DFT results

Q: What does HSE06 on r²SCAN geometries give for a Ga atom (neighbours O at 1.79, 1.83, 1.86 and 2.02 Å; nearest metal Ga at 2.82 Å; 2.17 Å from the defect) at an O vacancy (charge +1; the missing O was bonded to 3 Ga; nearest metals Ga at 1.9 Å, Ga at 2.2 Å, Ga at 3.1 Å, Ga at 3.1 Å and Ga at 3.2 Å) in amorphous Ga2O3 (remark: a learned potential made the glass; this form is never the stable one in HSE06)?
A: The s-channel spin population in the atom's projector augmented-wave sphere is 0.004 electrons, the p-orbital spin population in the atom's PAW sphere is 0.007 electrons and the spin-up minus spin-down d occupation in the atom's PAW sphere is 0.002 electrons.

Task: estimate the r2SCAN result for a Zn atom (neighbours O at 1.88, 1.90 and 1.92 Å; nearest metal Ga at 3.08 Å; 2.07 Å from the defect) at an O vacancy with one H 2.1 Å away (charge 0; as H on metal; the missing O was bonded to 1 Ga and 3 Zn; the metals nearest to the vacant site are Ga at 1.7 Å, Zn at 2.1 Å, Zn at 2.4 Å, Zn at 2.4 Å and Zn at 3.3 Å) in amorphous Ga-Zn mixed oxide with a molar Ga-to-Zn ratio of 1:2 (remark: a learned potential made the glass; it may ionize in a larger cell; this form is never the stable one in HSE06).
Answer: s-channel spin population in the atom's projector augmented-wave sphere 0.002 electrons, p-orbital spin population in the atom's PAW sphere 0.004 electrons and spin-up minus spin-down d occupation in the atom's PAW sphere 0.011 electrons

Task: estimate the LAK on r²SCAN geometries result for an O atom (neighbours Zn at 1.91 Å (which has 4 O), Zn at 1.92 Å (4 O), Zn at 1.94 Å (3 O); 2.69 Å from the defect) at an O vacancy with one H 3.4 Å away (charge 0; as H on metal; the missing O was bonded to 1 In, 2 Ga and 1 Zn; the metals nearest to the vacant site are In at 1.8 Å, Zn at 2.0 Å, Ga at 2.5 Å, Ga at 3.2 Å and Ga at 3.3 Å) in amorphous indium gallium zinc oxide with an atomic ratio of In:Ga:Zn = 1:2:1 (remark: a learned potential made the glass; this form is never the stable one in HSE06).
Answer: s-channel spin population in the atom's projector augmented-wave sphere 0.006 electrons and p-orbital spin population in the atom's PAW sphere 0.061 electrons

Task: estimate the LAK on r²SCAN geometries result for an In atom (neighbours O at 2.10, 2.10, 2.11, 2.28 and 2.32 Å; nearest metal Zn at 3.11 Å; 4.26 Å from the defect) at an O vacancy holding one H (charge 0; as H on metal; the missing O was bonded to 1 In, 2 Ga and 1 Zn; nearest metals Zn at 1.7 Å, Ga at 1.9 Å, Ga at 2.3 Å, In at 2.7 Å and Ga at 3.2 Å) in amorphous indium gallium zinc oxide with an atomic ratio of In:Ga:Zn = 1:3:6 (remark: a learned potential made the glass; it may ionize in a larger cell; this form is never the stable one in HSE06).
Answer: s-channel spin population in the atom's projector augmented-wave sphere 0.010 electrons, p-orbital spin population in the atom's PAW sphere 0.003 electrons and spin-up minus spin-down d occupation in the atom's PAW sphere 0.000 electrons

Task: estimate the LAK on r²SCAN geometries result for an O atom (neighbours Zn at 1.89 Å (which has 3 O), Zn at 1.89 Å (4 O), In at 2.11 Å (4 O); 4.36 Å from the defect) at an O vacancy holding one H (charge 0; as H on metal; the missing O was bonded to 3 In; nearest metals In at 2.2 Å, In at 2.3 Å, In at 2.4 Å, Zn at 3.2 Å and In at 3.7 Å) in a-InGaZnO4 (low density, 4.75 g/cc) (remark: a learned potential made the glass; it may ionize in a larger cell; this form is never the stable one in HSE06).
Answer: s-channel spin population in the atom's projector augmented-wave sphere 0.004 electrons and p-orbital spin population in the atom's PAW sphere 0.036 electrons

Task: estimate the HSE06 on r²SCAN geometries result for a Ga atom (neighbours O at 1.84, 1.85 and 1.85 Å; nearest metal Ga at 3.14 Å; 1.63 Å from the defect) with the most spin in its sphere at an O vacancy (charge +1; the missing O was bonded to 1 In and 2 Ga; nearest metals Ga at 1.6 Å, In at 1.8 Å, Ga at 2.6 Å, Ga at 3.3 Å and In at 3.4 Å) in amorphous In-Ga mixed oxide with a molar In-to-Ga ratio of 1:2 (remark: a learned potential made the glass; this form is never the stable one in HSE06).
Answer: s-channel spin population in the atom's projector augmented-wave sphere 0.076 electrons, p-orbital spin population in the atom's PAW sphere 0.100 electrons and spin-up minus spin-down d occupation in the atom's PAW sphere 0.010 electrons

Task: estimate the HSE06 on r²SCAN geometries result for an H atom (neighbours Ga at 1.59 Å (which has 4 O); nearest O at 2.53 and 2.57 Å) at an O vacancy with one H 2.3 Å away (charge 0; as H on metal; the missing O was bonded to 3 Ga; the metals nearest to the vacant site are Ga at 1.6 Å, Ga at 1.7 Å, Ga at 1.9 Å, Zn at 3.2 Å and Ga at 3.3 Å) in amorphous Ga-Zn mixed oxide with a molar Ga-to-Zn ratio of 5:1 (remark: a learned potential made the glass; this form is never the stable one in HSE06).
Answer: s-channel spin population in the atom's projector augmented-wave sphere 0.003 electrons

Q: What does LAK on r²SCAN geometries give for an O atom (neighbours Ga at 1.85 Å (which has 4 O), Ga at 1.90 Å (4 O), Ga at 1.93 Å (3 O); 3.18 Å from the defect) at an O vacancy holding one H (charge 0; as H on metal; the missing O was bonded to 1 Ga and 3 Zn; nearest metals Zn at 1.8 Å, Zn at 1.9 Å, Ga at 1.9 Å, Ga at 2.9 Å and Zn at 3.0 Å) in amorphous Ga-Zn mixed oxide with a molar Ga-to-Zn ratio of 1:1 (remark: a learned potential made the glass; it may ionize in a larger cell; this form is never the stable one in HSE06)?
A: The s-channel spin population in the atom's projector augmented-wave sphere is 0.011 electrons and the p-orbital spin population in the atom's PAW sphere is 0.040 electrons.

Task: estimate the LAK on r²SCAN geometries result for an O atom (neighbours Ga at 1.84 Å (which has 4 O), Ga at 1.87 Å (4 O), Zn at 1.99 Å (3 O); 3.4 Å from the defect) at an O vacancy (charge +1; the missing O was bonded to 2 Ga and 2 Zn; nearest metals Zn at 1.8 Å, Zn at 1.8 Å, Ga at 2.1 Å, Ga at 2.4 Å and Ga at 3.5 Å) in amorphous Ga-Zn oxide (Ga:Zn = 2:1) (remark: a learned potential made the glass; this form is never the stable one in HSE06).
Answer: s-channel spin population in the atom's projector augmented-wave sphere 0.005 electrons and p-orbital spin population in the atom's PAW sphere 0.038 electrons

Task: estimate the LAK on r²SCAN geometries result for an O atom (neighbours Zn at 1.95 Å (which has 4 O), Zn at 1.96 Å (3 O), Zn at 2.00 Å (3 O), Zn at 2.02 Å (4 O); 2.86 Å from the defect) at an O vacancy holding one H (charge 0; as H on metal; the missing O was bonded to 5 Zn; nearest metals Zn at 2.0 Å, Zn at 2.2 Å, Zn at 2.2 Å, Zn at 2.4 Å and Zn at 2.5 Å) in amorphous Ga-Zn oxide (Ga:Zn = 1:5) (remark: a learned potential made the glass; it may ionize in a larger cell; this form is never the stable one in HSE06).
Answer: s-channel spin population in the atom's projector augmented-wave sphere 0.009 electrons and p-orbital spin population in the atom's PAW sphere 0.030 electrons

Q: What does r2SCAN give for an In atom (neighbours O at 2.09, 2.12, 2.12, 2.18 and 2.47 Å; nearest metal Ga at 3.00 Å; 5.31 Å from the defect) at an O vacancy holding one H (charge 0; as H on metal; the missing O was bonded to 1 In and 2 Ga; nearest metals Ga at 1.7 Å, In at 2.2 Å, Ga at 2.4 Å, Ga at 3.4 Å and Ga at 3.8 Å) in amorphous In-Ga-Zn oxide (In:Ga:Zn = 2:3:1) (remark: a learned potential made the glass; this form is never the stable one in HSE06)?
A: The s-channel spin population in the atom's projector augmented-wave sphere is 0.027 electrons, the p-orbital spin population in the atom's PAW sphere is 0.026 electrons and the spin-up minus spin-down d occupation in the atom's PAW sphere is 0.014 electrons.

Q: What does HSE06 on r²SCAN geometries give for an In atom (neighbours O at 2.06, 2.10, 2.16, 2.22 and 2.29 Å; nearest metal Ga at 2.84 Å; 2.72 Å from the defect) at an O vacancy holding one H (charge 0; as H on metal; the missing O was bonded to 3 In and 1 Ga; nearest metals Ga at 1.7 Å, In at 2.2 Å, In at 2.7 Å, In at 2.8 Å and Ga at 3.5 Å) in amorphous In-Ga mixed oxide with a molar In-to-Ga ratio of 1:1 (remark: a learned potential made the glass; this form is never the stable one in HSE06)?
A: The s-channel spin population in the atom's projector augmented-wave sphere is 0.028 electrons, the p-orbital spin population in the atom's PAW sphere is 0.025 electrons and the spin-up minus spin-down d occupation in the atom's PAW sphere is 0.012 electrons.

Q: What does r2SCAN give for a Zn atom (neighbours O at 1.92, 1.95 and 2.00 Å; H at 1.64 Å; nearest metal Zn at 2.73 Å; 1.64 Å from the defect) at an O vacancy holding one H (charge 0; as H on metal; the missing O was bonded to 1 In and 3 Zn; nearest metals Zn at 1.8 Å, Zn at 2.3 Å, Zn at 2.3 Å, In at 3.1 Å and Zn at 3.6 Å) in amorphous indium gallium zinc oxide with an atomic ratio of In:Ga:Zn = 2:1:2 (remark: a learned potential made the glass; this form is never the stable one in HSE06)?
A: The s-channel spin population in the atom's projector augmented-wave sphere is 0.005 electrons, the p-orbital spin population in the atom's PAW sphere is 0.006 electrons and the spin-up minus spin-down d occupation in the atom's PAW sphere is 0.006 electrons.

Task: estimate the r2SCAN result for an In atom (neighbours O at 2.08, 2.12, 2.12, 2.14, 2.21 and 2.54 Å; nearest metal Zn at 3.20 Å; 4.69 Å from the defect) at an O vacancy holding one H (charge 0; as H on metal; the missing O was bonded to 2 In and 1 Zn; nearest metals In at 2.1 Å, In at 2.2 Å, Zn at 2.8 Å, In at 3.5 Å and Zn at 3.7 Å) in amorphous In-Zn mixed oxide with a molar In-to-Zn ratio of 2:1 (remark: a learned potential made the glass; it may ionize in a larger cell; this form is never the stable one in HSE06).
Answer: s-channel spin population in the atom's projector augmented-wave sphere 0.002 electrons, p-orbital spin population in the atom's PAW sphere 0.001 electrons and spin-up minus spin-down d occupation in the atom's PAW sphere 0.001 electrons

Q: What does HSE06 on r²SCAN geometries give for an In atom (neighbours O at 2.09, 2.11, 2.17 and 2.21 Å; H at 1.86 Å; nearest metal Ga at 3.40 Å; 1.86 Å from the defect) at an O vacancy with one H 2.6 Å away (charge 0; as H on metal; the missing O was bonded to 2 In and 1 Ga; the metals nearest to the vacant site are Ga at 1.9 Å, In at 2.3 Å, In at 2.3 Å, Ga at 3.0 Å and In at 3.4 Å) in amorphous In-Ga mixed oxide with a molar In-to-Ga ratio of 3:1 (remark: a learned potential made the glass; this form is never the stable one in HSE06)?
A: The s-channel spin population in the atom's projector augmented-wave sphere is -0.004 electrons, the p-orbital spin population in the atom's PAW sphere is 0.002 electrons and the spin-up minus spin-down d occupation in the atom's PAW sphere is 0.005 electrons.

Task: estimate the r2SCAN result for an O atom (neighbours Ga at 1.87 Å (which has 5 O), Ga at 1.89 Å (4 O), In at 2.26 Å (6 O); 4.05 Å from the defect) at an O vacancy holding one H (charge 0; as H on metal; the missing O was bonded to 1 In and 2 Ga; nearest metals Ga at 1.9 Å, In at 2.2 Å, Ga at 2.3 Å, Ga at 3.1 Å and Ga at 3.5 Å) in amorphous In-Ga mixed oxide with a molar In-to-Ga ratio of 1:5 (remark: a learned potential made the glass; this form is never the stable one in HSE06).
Answer: s-channel spin population in the atom's projector augmented-wave sphere 0.006 electrons and p-orbital spin population in the atom's PAW sphere 0.047 electrons